DFT results

According to r2SCAN+rVV10, the etch step (*O)3Si(OH) + HF(g) + HF(g) → (*O)3SiF + HF(g) + H2O(g) (HF replacing OH, with a second HF as the proton's relay) on amorphous SiO2 surface with 1.4 free OH/nm² (Si site, reactant r(Si-O) = 1.62, 1.64, 1.64, 1.66 Å, rupture of the 1.62 Å bond, A_cell = 1.45 nm²) (remark: one patch of a glass that a learned potential made; one site of one small amorphous model; other bonds change too; the surface is metastable, as it has a lower form) has a vibrational zero-point correction to ΔE‡ with respect to the pre-reaction adsorption complex of -0.06 eV.
According to r2SCAN+rVV10, the reaction C2H2(g) → C2H2* (addition to dangling bonds; one C atom bonds to each site) at the two atoms of one dimer (bare Si and bare Si) on otherwise Cl-terminated Si(001)-(2×1) (lateral cell size 2.36 nm²) has a ΔZPE‡ relative to the adsorbed pre-reaction complex of -0.01 eV, a zero-point energy correction to the transition-state energy relative to the separated reactants of 0.01 eV, a ZPE correction to E_ads (before reaction) of 0.02 eV and a zero-point-energy change from the separated reactants to the product of 0.14 eV.
At the r2SCAN+rVV10 level, the reaction Ga(C2H5)2* → GaC2H5* + H* + C2H4(g) (β-hydride elimination; the group's β H atom goes to a surface Ge atom that is three or more bonds from its site) at the two atoms of one dimer (Ge-Ga(C2H5)2 and Ge-H) on clean Ge(001)-(2×1) apart from the reaction site (lateral cell area of 2.56 nm²) (remark: the surface rearranged as it relaxed) shows a zero-point energy correction to the activation energy of -0.15 eV and a difference in zero-point energy between the separated products and the reactant state (products minus reactant) of -0.16 eV.
According to r2SCAN+rVV10, the ligand transfer F* + AlCl(CH3)2 → CH3* + AlFCl(CH3), which hands CH3 to a top Ti atom (originally bonded to 4 O and 2 F) on fluorinated anatase TiO2 (101) slab with 10.3 F atoms per square nanometre (A = 1.16 nm² per surface cell) (remark: its electronic state is in doubt; the path was followed in a higher electronic state) has a change in zero-point energy from the adsorbed state to the transition state of 0.08 eV and a zero-point energy correction to the pre-reaction adsorption energy of 0 eV.
At the r2SCAN+rVV10 level, the reaction N-H* + Y(MeCp)3 → N-Y(MeCp)2* + MeCpH (first ligand exchange) on β-Si3N4(0001) terminated with 6.0 NH2 and 6.0 NH groups per nm² (lateral cell size 1.50 nm²) shows a ΔZPE‡ relative to the adsorbed pre-reaction complex of -0.14 eV, a zero-point energy correction to the transition-state energy relative to the separated reactants of -0.12 eV, a ZPE correction to E_ads (before reaction) of 0.02 eV and a zero-point energy correction to the reaction energy (separated reactants to separated products) of -0.07 eV.